| formula | case | method | remark | result |
|---|---|---|---|---|
| initially bare monoclinic HfO₂ (1̄11) surface after exchanging 1.5 O nm⁻² for 2 Cl apiece | reaction O(surface) + Cl2(g) → 2 Cl(surface) + 1/2 O2(g), 1.31 nm² slab cell | rev-vdW-DF2//r2SCAN+rVV10 | not checked against measurements | mean ΔE_rxn from zero up to this coverage -1.30 eV |
| fluorinated α-Al₂O₃(0001) (15.3 bridging F/nm²) after adsorption of 4.4 HF/nm² | reaction HF(g) → HF(surface, split or whole), 1.37 nm² slab cell | RPBE//r2SCAN+rVV10 | not checked against measurements; a rebuilt layer, which a real surface needn't reach | mean ΔE_rxn from zero up to this coverage -0.35 eV; average reaction energy from 2.9 per nm² to this coverage -0.37 eV |